Crystal, Symmetry, Theory, Result
Li2CuSiS4, Pmn21, HSE06, calculated least direct gap 1.27 eV
FeNiRh4, Pmmm, r2SCAN, states at the Fermi level per eV per atom of its element (Fe 3d) 0.66; states at the Fermi level per eV per atom of its element (Ni 3d) 0.99; states at the Fermi level per eV per atom of its element (Rh 4d) 1.23
YZr3F15, C2/c, r2SCAN, electron density of states mass 7.7 m_e; effective density of conduction states at 300 K 5.4e+20 per cm³; distance to the next conduction band 0.00 eV; hole mass 19 m_e; hole density of states mass 15 m_e; effective density of valence states at 300 K 1.5e+21 per cm³
LaPtGa2Ge, I4mm, r2SCAN, absorption of a small sphere in water (400 to 700 nm) 14 μm²/μm³; absorption of a small sphere in water (700 to 1350 nm) 5.1 μm²/μm³